4H-carborundum in P63mc, relaxed from P63mc | GFN1-xTB (tight binding) | relative energy E_rel (reference: R3m structure): 8.11 meV/atom
ordered Cd0.5Zn0.5S in P3m1 | GGA-PBEsol | relative energy E_rel (reference: R3m structure): 2.43 meV/atom
4H-cadmium(II) iodide | PBE+D3 | relative energy E_rel (reference: R3m structure): -1.12 meV/atom
BN in P63/mmc | MACE-MPA-0 (machine-learned potential) (remark: doubtful: it includes the strain energy of another functional's geometry) | relative energy E_rel (reference: R3m structure): 2.37 meV/atom
CuAsSe2 in I-42d | r²SCAN (remark: doubtful: it includes the strain energy of another functional's geometry) | relative energy E_rel (reference: R3m structure): 44.71 meV/atom
zinc-blende ZnS in F-43m | PW91+U (remark: doubtful: it includes the strain energy of another functional's geometry) | relative energy E_rel (reference: R3m structure): -1.03 meV/atom
rock-salt germanium monotelluride | PW91 | relative energy E_rel (reference: R3m structure): 21.44 meV/atom